HSE06+D3 predicts that hexaiodobenzene (C6I6) (remark: doubtful) has a harmonic mean of the directional hole effective masses of 2.578 m_0.
DFT-PBEsol predicts that H4MnO2Cl2 (C2/m) (-1.5% uniaxial strain along [001]) (remark: not the ground state) has a harmonic mean of the directional hole effective masses of 1.809 m_0, a maximum local spin moment of 4.453 μ_B, an energy difference ΔE with respect to the unstrained lattice of 0.393 meV/atom and a σ_uniaxial (tensile > 0) of -0.502 GPa.
rev-vdW-DF2 gives SrBi2O4 (C2/m) (-3% biaxial strain in the (100) plane) (remark: doubtful) a harmonic mean of the directional hole effective masses of 1.441 m_0.
r2SCAN+D3(BJ)-ATM gives C5H4N2O3Se2 (P-1) a harmonic mean of the directional hole effective masses of 2.268 m_0.